* gaseous CHF=CH, name: 2-fluorovinyl radical: ωB97M-V//ωB97X-D3(BJ) adiabatic electron affinity E$_{ea}$ 1.58 eV
* gaseous ClO3, name: chlorine trioxide: B2GP-PLYP-D3(BJ)//ωB97X-D3(BJ) adiabatic electron affinity E$_{ea}$ 4.05 eV
* gaseous SiPhF3, name: trifluoro(phenyl)silane: B2GP-PLYP-D3(BJ)//ωB97X-D3(BJ) (remark: not checked against measurements; the ion is at best metastable; a dipole-bound anion wouldn't show in this basis) adiabatic electron affinity E$_{ea}$ -0.15 eV
* gaseous ZnH(NH2), name: amidohydridozinc: CCSD(T)//ωB97X-D3(BJ) (remark: not checked against measurements; more diffuse functions might bind the anion more; the ion is at best metastable) adiabatic electron affinity E$_{ea}$ -0.38 eV, negative-ion vertical detachment energy 0.26 eV
* gaseous CH3OCH2CH2: ωB97M-V//ωB97X-D3(BJ) (remark: not checked against measurements) adiabatic electron affinity (AEA) with the anion as a loose complex of fragments 1.06 eV
* gaseous BMe(AsH3), name: (arsine)(methyl)boron: r2SCAN-D4//ωB97X-D3(BJ) (remark: not checked against measurements; a ground state's spin is unsure; the ion is at best metastable) adiabatic electron affinity E$_{ea}$ 0.56 eV
* gaseous GaMe2(CH2tBu), name: dimethyl(neopentyl)gallium: ωB97M-V//ωB97X-D3(BJ) (remark: not checked against measurements; the ion is at best metastable) adiabatic electron affinity E$_{ea}$ -0.11 eV, negative-ion vertical detachment energy 0.73 eV
* gaseous Si(CF3)4, name: tetrakis(trifluoromethyl)silane: PBE0-D3(BJ)//ωB97X-D3(BJ) (remark: this method's mean absolute error is over its lab check's limit) adiabatic electron affinity E$_{ea}$ 1.35 eV